Calculated properties

Ti₄NiAg in P4/mmm, No. 123 | r²SCAN+rVV10 | density of electronic states g(E) within roughly 0.2 eV on either side of the Fermi level: 0.654 states/eV per atom
Zr₂CuAsP in P3m1, No. 156 | DFT-HSE06 (remark: doubtful: the run may have ended in a false, metastable or unconverged electronic or spin state) | density of electronic states g(E) within roughly 0.2 eV on either side of the Fermi level: 0.381 states/eV per atom
TaWSi₂ in R3̄m, No. 166 | r²SCAN+SOC | density of electronic states g(E) within roughly 0.2 eV on either side of the Fermi level: 0.712 states/eV per atom | Fermi-surface average of vF: 4.653 10⁵ m/s
CrFe₃ in R3̄m, No. 166 | DFT-r2SCAN (remark: doubtful) | density of electronic states g(E) within roughly 0.2 eV on either side of the Fermi level: 0.740 states/eV per atom | Fermi-surface average of vF: 3.225 10⁵ m/s | electron spin polarization in an energy window around EF: 29.90 % | highest spin moment of any atom: 2.472 Bohr magnetons
PtF₂ in P4₂/mnm, No. 136 | DFT-r2SCAN (remark: doubtful: a missing or small moment may come from starting with too little spin, or none) | density of electronic states g(E) within roughly 0.2 eV on either side of the Fermi level: 0.761 states/eV per atom
BaLuCuFeO₅ in P4mm, No. 99 | MS-PBEl (remark: not the ground state) | density of electronic states g(E) within roughly 0.2 eV on either side of the Fermi level: 0.126 states/eV per atom | electron spin polarization in an energy window around EF: 15.35 % | highest spin moment of any atom: 3.964 Bohr magnetons
Rh₄Fe in R3̄m, No. 166, pressurized to 12 GPa | DFT-PBEsol | density of electronic states g(E) within roughly 0.2 eV on either side of the Fermi level: 1.244 states/eV per atom | electron spin polarization in an energy window around EF: -0.76 % | highest spin moment of any atom: 2.383 Bohr magnetons
InAl2NSb2 in Cm | DFT-PBEsol | density of electronic states g(E) within roughly 0.2 eV on either side of the Fermi level: 0.252 states/eV per atom
PdV₂S₆ in C2/m, No. 12 | r²SCAN+D3(BJ) | density of electronic states g(E) within roughly 0.2 eV on either side of the Fermi level: 0.658 states/eV per atom
MnGeN₂ in P6₃/mmc, No. 194 | HISS | density of electronic states g(E) within roughly 0.2 eV on either side of the Fermi level: 0.102 states/eV per atom | electron spin polarization in an energy window around EF: 68.29 % | arithmetic mean of the Voigt and Reuss shear moduli: 159.1 GPa | E_VRH: 382.9 GPa | C11: 351.2 GPa | C12: 88.00 GPa
Ca₂NiAu₃Ga₄ in P4̄m2, No. 115, under biaxial strain of +3.6% in the (100) plane, other dimensions fixed | HISS | density of electronic states g(E) within roughly 0.2 eV on either side of the Fermi level: 0.342 states/eV per atom | ⟨σ∥⟩ (tension positive): 5.544 GPa
Nb4Ru5Al in P4/mmm, on the lattice of Mo4Ru5Al | vdW-DF-cx | density of electronic states g(E) within roughly 0.2 eV on either side of the Fermi level: 1.049 states/eV per atom
Ru4ZnGa5 in P4/mmm | DFT-r2SCAN | density of electronic states g(E) within roughly 0.2 eV on either side of the Fermi level: 0.517 states/eV per atom | C11: 269.3 GPa | C12: 148.6 GPa | C13: 129.0 GPa | C33: 298.9 GPa
IrZn₇ in Fm3̄m, No. 225 | mBEEF | density of electronic states g(E) within roughly 0.2 eV on either side of the Fermi level: 0.417 states/eV per atom
Pt₂Si in P6₃/mmc, No. 194 | AM05 | density of electronic states g(E) within roughly 0.2 eV on either side of the Fermi level: 0.422 states/eV per atom
TaAu₂Pd in Pmmn, No. 59 | vdW-DF | density of electronic states g(E) within roughly 0.2 eV on either side of the Fermi level: 0.621 states/eV per atom